Calculated properties

With WC, we obtain for Ti3Ru (Immm) an electronic DOS in a window of about ±0.2 eV centered on the Fermi energy of 1.120 states/eV per atom and a mean magnitude of the group velocity on the Fermi surface of 2.612 10⁵ m/s.
Calculations on Al$_2$NiRuTi$_2$ (P$\bar{6}$m2) with LAK yield an electronic DOS in a window of about ±0.2 eV centered on the Fermi energy of 0.669 states/eV per atom.
Calculations on ZnAgPd$_2$ (Fm$\bar{3}$m) (at 12 GPa) with LDA yield an electronic DOS in a window of about ±0.2 eV centered on the Fermi energy of 0.181 states/eV per atom and a mean magnitude of the group velocity on the Fermi surface of 9.773 10⁵ m/s.
With MS2, we obtain for SnInAg$_6$ (Fm$\bar{3}$m) an electronic DOS in a window of about ±0.2 eV centered on the Fermi energy of 0.290 states/eV per atom.
With HISS, we obtain for BaCa2Zn2 (Cmmm) an electronic DOS in a window of about ±0.2 eV centered on the Fermi energy of 0.607 states/eV per atom, a G$_{Hill}$ of 13.74 GPa, an E$_{Hill}$ of 33.78 GPa, a Poisson's ratio (Hill) of 0.229, a longitudinal wave speed c$_L$ in a polycrystal of 3.445 km/s and a transverse acoustic velocity v$_T$ in polycrystalline form of 2.042 km/s.
With LDA, we obtain for Rh$_4$Pt$_3$Ir (R$\bar{3}$m) (at 4.5 GPa) an electronic DOS in a window of about ±0.2 eV centered on the Fermi energy of 1.427 states/eV per atom.
With r2SCAN+rVV10, we obtain for V3Se2 (I4/mmm) (on the lattice of V3S2) an electronic DOS in a window of about ±0.2 eV centered on the Fermi energy of 0.600 states/eV per atom.
With TM, we obtain for Mg$_2$Hf$_3$ (R$\bar{3}$m) an electronic DOS in a window of about ±0.2 eV centered on the Fermi energy of 1.190 states/eV per atom.
With r2SCAN, we obtain for AlZr$_6$N (R$\bar{3}$) an electronic DOS in a window of about ±0.2 eV centered on the Fermi energy of 0.847 states/eV per atom.
Calculations on Cu$_2$YMg (Fm$\bar{3}$m) with SCAN yield an electronic DOS in a window of about ±0.2 eV centered on the Fermi energy of 0.711 states/eV per atom and a mean magnitude of the group velocity on the Fermi surface of 5.030 10⁵ m/s.
With r2SCAN, we obtain for PtRh (Pm$\bar{3}$m) an electronic DOS in a window of about ±0.2 eV centered on the Fermi energy of 1.476 states/eV per atom and a mean magnitude of the group velocity on the Fermi surface of 3.728 10⁵ m/s.
With HSE06, we obtain for Sn$_2$RhRuBa$_2$ (P$\bar{4}$m2) an electronic DOS in a window of about ±0.2 eV centered on the Fermi energy of 0.557 states/eV per atom, a G$_{Hill}$ of 23.05 GPa, an E$_{Hill}$ of 56.81 GPa, a second-order elastic constant C$_{11}$ of 108.8 GPa, a second-order elastic constant C$_{12}$ of 37.50 GPa and a second-order elastic constant C$_{13}$ of 17.24 GPa.
Calculations on 1T-zirconium ditelluride (P$\bar{3}$m1) (+3% uniaxial strain along [11-20], other dimensions held) with HSE06+D3(BJ) yield an electronic DOS in a window of about ±0.2 eV centered on the Fermi energy of 0.186 states/eV per atom, a mean magnitude of the group velocity on the Fermi surface of 4.751 10⁵ m/s, a strain energy of 6.458 meV per atom and a uniaxial stress (+ tensile, − compressive) of 2.452 GPa.
Calculations on PbNiCoCd (F$\bar{4}$3m) with LAK yield an electronic DOS in a window of about ±0.2 eV centered on the Fermi energy of 0.352 states/eV per atom, a mean magnitude of the group velocity on the Fermi surface of 6.749 10⁵ m/s, a spin polarization near the Fermi level of -14.25 % and a max. atomic spin moment m$_s$ of 1.857 Bohr magnetons.
With HSEsol, we obtain for Nb$_6$TiZr$_2$ (Fmmm) (at 3 GPa) an electronic DOS in a window of about ±0.2 eV centered on the Fermi energy of 1.146 states/eV per atom.
Calculations on Ti3NiPd2Ge3 (Amm2) with PBEsol yield an electronic DOS in a window of about ±0.2 eV centered on the Fermi energy of 0.557 states/eV per atom.
Calculations on Pt$_2$MgSi$_2$ (C2/m) with r2SCAN yield an electronic DOS in a window of about ±0.2 eV centered on the Fermi energy of 0.259 states/eV per atom, an intraband plasma frequency ω$_p$ (isotropic average) of 4.539 eV and a ρ$_{0λ}$ averaged over transport directions of 17.69 10⁻¹⁶ Ω m².
Calculations on AlCuRu (Cmcm) with r2SCAN yield an electronic DOS in a window of about ±0.2 eV centered on the Fermi energy of 0.699 states/eV per atom.
With HSEsol, we obtain for BeCdPH (P3m1) an electronic DOS in a window of about ±0.2 eV centered on the Fermi energy of 0.119 states/eV per atom.
With rev-vdW-DF2, we obtain for Al$_3$AgSc$_4$ (Pmmm) an electronic DOS in a window of about ±0.2 eV centered on the Fermi energy of 0.710 states/eV per atom.
With HSE06, we obtain for ZnPdZr$_4$ (Cmmm) an electronic DOS in a window of about ±0.2 eV centered on the Fermi energy of 0.381 states/eV per atom, a G$_{Hill}$ of 48.13 GPa, an E$_{Hill}$ of 126.8 GPa, a Poisson's ratio (Hill) of 0.317, a longitudinal wave speed c$_L$ in a polycrystal of 4.959 km/s and a transverse acoustic velocity v$_T$ in polycrystalline form of 2.567 km/s.
With LDA (VWN), we obtain for LaYSi$_2$ (Pmc2$_1$) an electronic DOS in a window of about ±0.2 eV centered on the Fermi energy of 0.700 states/eV per atom.
Calculations on Mo$_2$W (P$\bar{1}$) (-1.5% biaxial strain in the (010) plane) with LDA yield an electronic DOS in a window of about ±0.2 eV centered on the Fermi energy of 0.584 states/eV per atom.
With MS0, we obtain for SrMgAl2Ge2 (P-3m1) an electronic DOS in a window of about ±0.2 eV centered on the Fermi energy of 0.281 states/eV per atom.